Computed values

According to scalar-relativistic CCSD(T), the isolated neutral Be–Ca diatomic system (lowest state found, E(AB) − E(A) − E(B)) (remark: not checked against measurements) has an interaction energy at a separation of 2.2 Å of 1.672 eV and an interaction energy at a separation of 2.4 Å of 1.011 eV. According to HSE06 on r2SCAN+rVV10 geometries, sphalerite-type GaN with Yb occupying 8.33% of the cation sublattice (fully relaxed Ga44Yb4N48 supercell, one special quasi-random structure) (remark: this method missed its lab check; 4f levels left out) has a theoretical bandgap energy (counting any defect levels) of 3.10 eV. At the r2SCAN+rVV10 level, m-Hf0.5Zr0.5O2 (space group P21/c) with substitutional Al at 3.12% of cation sites and F at 1.56% of anion sites (fully relaxed Zr16Hf15AlO63F supercell, one special quasi-random structure) shows an ECN(O) of 3.4, a mean O bond length of 2.124 Å, an ECN(F) of 2.9 and a mean F bond length of 2.247 Å. At the TASK level, a Ga vacancy near the interface of Al2O3 on GaN(0001) (depth 6.1 Å in GaN, interface 1 = Ga-polar (0001) GaN meeting Al2O3, 4 N nearest neighbours) (remark: one site in one model; the defect moves or rebonds away from this site; not converged with the cell's size; the same calculation in HSE06 missed its lab check) shows a defect effective U parameter centered on charge state +3 of 0.62 eV. According to ωB97M-V/C-PCM//B3LYP-D4, the wet chemical oxidation of the Ge-Si bond in SiGe (cluster model Ge(SiH3)2(OH)-SiH3) by HO2⁻ in water (3 extra explicit H2O, [etchant] = 1 M, multistep oxidation, not the lowest path found) (remark: this method missed its lab check; ωB97M-V's barriers for Ge and SiGe are far above those from measured etch rates) has a ΔG‡(25 °C, largest rise from reactants or any earlier minimum) of 25.8 kJ/mol. At the DFT-LDA level, BaTiO3 (perovskite, 8 f.u. cell, 1 Sn in place of Ti) (space group R3m, zero stress, pseudocubic axes with a ≤ b ≤ c) (remark: not checked against measurements; the cell is polar, so this may be a frozen ferroelectric's response; includes local shifts around the defects) shows an ionic polarization calculated from formal charges of 15.7 μC/cm². At the harmonic transition-state theory on rev-vdW-DF2 level, the elementary step cyclo[CH(CH3)CH2CH2CH2CH2]* → cyclo[C(CH3)CH2CH2CH2CH2]* + H* on the Rh(111) surface (remark: this method missed its lab check on barriers) shows a log10(k_1/s⁻¹), forward step, T = 200 °C of 5.2, a log10(k_1/s⁻¹), forward step, T = 300 °C of 6.5, a log10(k_1/s⁻¹), forward step, T = 400 °C of 7.3, a base-10 logarithm of the per-site reverse rate constant in s⁻¹ at 300 °C and unit coverages of 7.1 and a log10 of the reactive sticking coefficient at 300 °C of -3.3. At the r2SCAN+rVV10 level, SiH3(NMe2) adsorbed on TiN(111), with a full layer of O in the places of the next N, and H on one O in three (non-dissociative adsorption, θ = 1.08 nm⁻²) (remark: not checked against measurements; an idealized termination) shows a binding energy to the surface (negative if bound) of -0.94 eV. At the harmonic transition-state theory on RPBE//rev-vdW-DF2 level, the reaction CH2CCH2* → CH2CCH* + H* on Ru(10-11) shows a log10(k_1/s⁻¹), forward step, T = 200 °C of 11.9, a log10(k_1/s⁻¹), forward step, T = 300 °C of 12.2, a log10(k_1/s⁻¹), forward step, T = 400 °C of 12.3, a base-10 logarithm of the per-site reverse rate constant in s⁻¹ at 300 °C and unit coverages of 7.2 and a log10 of the reactive sticking coefficient at 300 °C of 0.0. According to RPBE//rev-vdW-DF2, the (311) face of CoSi2 [Fm-3m] (outer planes as cut: Si/Co/Si/Si at depths of 0.0/0.4/0.8/1.6 Å) (remark: not checked against measurements) has a vacuum work function of 4.76 eV. When CoSi2 (Fm-3m) is measured, the work function is 4.4 eV. According to transition-state theory on ωB97M(2)//PBE0-D3(BJ), the gas-phase reaction Zn(NiPr2)2 → ZnH(NiPr2) + iPrN=CMe2 (remark: not checked against measurements) has a log10 k∞ (s⁻¹) at 200 °C of -6.2, a log10 k∞ (s⁻¹) at 300 °C of -2.7 and a log10 k∞ (s⁻¹) at 400 °C of -0.3. According to r2SCAN+rVV10, an O atom (in C2H6AlO3; bonded to H, O and Al; donating an H bond to O) of the adsorbed product of the step O-AlMe2* + O3 → O-AlMe(CH2-OOOH)* (earlier: AlMe3 monomer binds at O-H and loses Me as CH4) on hydroxylated α-Al2O3(0001), with 15.3 bridging OH per nm² (coverage 0.73 per nm²) (remark: the product may have lower forms) has an oxygen–hydrogen bond length of 1.02 Å, an oxygen–oxygen bond length of 1.44 Å, an oxygen–aluminum bond length of 2.13 Å, a H···O distance of the donated hydrogen bond of 1.59 Å and a z − z(top heavy atom of the adsorbate-free surface) of 2.2 Å. At the r2SCAN+rVV10 level, TiO2 with a rutile-type crystal structure ((111) film strained 50% of the way to the lattice of SnO2, space group Cc) (remark: not checked against measurements) shows a mean titanium–ligand distance of 1.959 Å, a shortest bond distance involving titanium of 1.871 Å, an effective co-ordination number of titanium of 5.7, a largest deviation of Ti from its ideal lattice site of 0.13 Å and a largest deviation of O from its ideal lattice site of 0.03 Å. According to ωB97X-D3(BJ), gaseous SiH3N(CH3)2 has a permanent dipole moment of 1.06 D. At the ωB97X-D3(BJ) level, gaseous AlMe(iBu)⁻ (singlet, anion of: isobutyl(methyl)aluminium) shows a shortest centre–ligand Al–C bond distance of 2.046 Å, a longest center-to-ligand Al–C distance of 2.052 Å and a C-Al-C bond angle of 96 °. According to r2SCAN+rVV10, a free-standing (001) film of 2 cation layers cut from monoclinic (P21/c) HfO2 (bare) (remark: not checked against measurements; it may have no barrier to the lower form; only metastable) has an effective coordination number (ECN) in cation layer 1, counting from the face with higher E_vac of 5.0 and an effective coordination number (ECN) in cation layer 2, counting from the face with higher E_vac of 4.8. According to rev-vdW-DF2, bilayer HfS2 (antiparallel, AbC AcB stacking) (out-of-plane pressure of 1 GPa, stacking labeled bottom to top, anions in uppercase) (remark: not checked against measurements) has a potential step ΔV (upper minus lower vacuum) of 50.1 mV, an interlayer shear mode of rigid layers of 16.2 cm-1, a layer-breathing phonon frequency with the layers treated as rigid of 38.5 cm-1 and a change in average atomic-site electrostatic potential from the bottom layer to the top layer of 39.4 mV. At the r2SCAN+rVV10 level, tetragonal (P42/nmc) Hf0.5Zr0.5O2 with Gd on 6.25% of the cation sites and F on 3.12% of the anion sites (stress-free, one quasi-random Hf15Zr15Gd2O62F2 cell) shows a mean Born effective charge on Gd atoms of 4.05 e, a mean Born effective charge on Hf atoms of 5.26 e, a mean Born effective charge on Zr atoms of 5.37 e, a mean Born effective charge on O atoms of -2.65 e and a mean Born effective charge on F atoms of -1.59 e. According to LDA on r2SCAN+rVV10 geometries, the 180° ferroelectric domain wall parallel to (010) in the polar orthorhombic (Pca2_1) phase of ZrO2 (tetragonal-like pattern retained with a half-cell shift of the polar layers, biaxial strain of -3% normal to the polar axis) (remark: not checked against measurements; no true barrier, as the top lies below an end in this method) has a rigid-wall hopping barrier for one step, O staying in its cation tetrahedron of -7.7 mJ/m². According to r2SCAN on r2SCAN+rVV10 geometries, the (11-20) 180° domain wall in wurtzite Zn0.750Ca0.250O (armchair 180° wall, one random site decoration, 240 sites) (remark: not checked against measurements) has an areal energy density of the domain wall of 151 mJ/m² and an average barrier to domain-wall displacement by one step with the wall constrained to stay planar of 83 mJ/m². At the DFT-LDA level, Pca21-phase ZrO2 doped with 3.12% Al and 3.12% Y (cation-site basis) and containing 1.56% compensating O vacancies (O-site basis) (zero stress, one Zr30AlYO63 SQS supercell, coherent switching, oxygen moving across the cation planes, Pbcm pathway) (remark: not checked against measurements) shows a ferroelectric switching energy barrier of 115.8 meV per formula unit, a ΔE(reversed − initial), same dopant site occupancy of -0.1 meV per formula unit and a c-axis spontaneous polarization, half the polarization change on switching of 69.4 μC/cm². According to GGA-PBEsol, polar Pca2₁ Hf0.5Zr0.5O2 with cation-site fractions of 3.12% Mg and 3.12% W (mechanically free, single Hf15Zr15MgWO64 SQS, monodomain, long axis as 1, polarization as 3, sign of P taken from the fluorite reference) (remark: not checked against measurements) has a piezoelectric stress coefficient e33 of -1.50 C m⁻², a piezoelectric stress coefficient e31 of -1.92 C m⁻², a piezoelectric stress coefficient e32 of -1.62 C m⁻², a piezoelectric stress coefficient e15 of -0.30 C m⁻² and a piezoelectric stress coefficient e24 of 0.70 C m⁻². According to PBEsol (partly with r2SCAN force constants) + T-matrix and Boltzmann transport, the point defect As_{In} in GaInZnO4 [R3m] (ordered host, 1×10²⁰ defects per cm³ in charge state 0) (remark: the same calculation in r2SCAN missed its lab check; the real, disordered material conducts heat much less well) has an in-plane (⊥ c) lattice thermal conductivity at 300 K of 21.1 W m⁻¹ K⁻¹ and a c-axis lattice thermal conductivity κ_L at 300 K of 15.5 W m⁻¹ K⁻¹. At the HSE06 ΔSCF on r2SCAN geometries level, a Ga atom (neighbours O at 1.79, 1.84, 1.85 and 1.91 Å; nearest metal In at 2.98 Å) in amorphous In-Ga oxide (In:Ga = 3:1) (defect-free, quenched sample 2) (remark: not checked against measurements; a learned potential made the glass) shows a ΔBE(Ga 2p) relative to the Ga mean in the defect-free film of -0.19 eV.